Q: What does r2SCAN+U give for SrBiMn2O6 in I4mm?
A: The magnetic moment is 0.7 μB/atom.

Task: estimate the r2SCAN+U result for TlHgPuBr6 in #163.
Answer: magnetic moment 0.6 μB/atom

Q: What does r2SCAN meta-GGA give for Ni6GeSe2 in #107?
A: The magnetic moment is 0.0 μB/atom.

Task: estimate the r2SCAN meta-GGA result for CsIrHF6 in #1.
Answer: magnetic moment 0.1 μB/atom

Task: estimate the r2SCAN meta-GGA result for Co3Zn2Ga2 in #166.
Answer: magnetic moment 0.0 μB/atom

Task: estimate the r2SCAN+rVV10 result for RbTlNbBr6 in C2/c.
Answer: magnetic moment 0.1 μB/atom

Q: What does r2SCAN+U give for MnGeO3 in #15?
A: The magnetic moment is 0.0 μB/atom.

Q: What does r2SCAN+U+rVV10 give for MnNpCl5 in #15?
A: The magnetic moment is 0.1 μB/atom.

Task: estimate the r2SCAN+U result for Ti11O18 in #1.
Answer: magnetic moment 0.0 μB/atom

Task: estimate the r2SCAN meta-GGA result for GdPt3 in Pm-3m.
Answer: magnetic moment 0.0 μB/atom

Task: estimate the r2SCAN+U result for MnSbO4 in #30.
Answer: magnetic moment 0.0 μB/atom

Q: What does r2SCAN+U give for Fe2ScTiO6 in #146?
A: The magnetic moment is 0.1 μB/atom.

Task: estimate the r2SCAN+U+rVV10 result for K3Mn2Br5Cl2 in #139.
Answer: magnetic moment 0.0 μB/atom

Q: What does r2SCAN+rVV10 give for C8H16Br2CuN8O2 in #14?
A: The magnetic moment is 0.0 μB/atom.

Task: estimate the r2SCAN+U result for Na3Fe5O9 in C2/c.
Answer: magnetic moment 0.0 μB/atom

Q: What does r2SCAN meta-GGA give for CaCoRuGe2 in I-4m2?
A: The magnetic moment is 0.0 μB/atom.